DFT results

α-tin(II) oxide, complex of a potassium substitutional on tin and a fluorine substitutional on oxygen, charge 0, atom: K with 1 F at 2.53 Å and 3 O at 2.59 to 2.64 Å, part of the defect / r2SCAN ΔSCF (remark: such values missed their lab check, which had only other elements) / K 2p binding energy minus that of potassium substituting for tin in charge state -1 0.31 eV / initial-state term of ΔEB(K 2p) (reference: K on the Sn site, defect charge -1) 0.27 eV / core-hole screening contribution to the K 2p binding-energy shift with respect to substitutional K_Sn with charge -1 0.04 eV